| crystal | space group | functional | remark | ΔE_mix vs. Amm2 MgSn3O4 and Amm2 MgGe3O4 [meV per atom] |
|---|---|---|---|---|
| MgSnGe2O4 | Amm2 | r²SCAN | doubtful: it includes the strain energy of another functional's geometry | 25.93 |
| MgSn2GeO4 | Pm | LDA | doubtful: the cell and its end members may not have kept one structure | 7.794 |